Computed values

r2SCAN on HSE06 geometries gives Hf on La's site next to Hf on La's site in hexagonal La2O3 (P-3m1) (charge -1, spin 1/2, about C1 symmetry, nucleus: La with 7 O at 2.35 to 3.13 Å, 3.65 Å from the atom with the most spin) (remark: this charge is never the stable one; the cell is far too small for this state; the isotropic part lacks core polarization) an isotropic HFCC for lanthanum-139 of 63.0 MHz and a lanthanum-139 axial hyperfine parameter b (with A∥ = a + 2b) of 7.31 MHz.